Simulation summary

DFT (LDA) run on Pt2Co3Mn3 (P4mm, No. 99), +2.4% uniaxial strain along [110], other dimensions held (remark: not the ground state) finished: average DOS within approximately ±0.2 eV of the Fermi level = 1.096 states/eV per atom, spin polarization near the Fermi level = -36.22 %, largest local spin magnetic moment μ_spin = 3.555 μB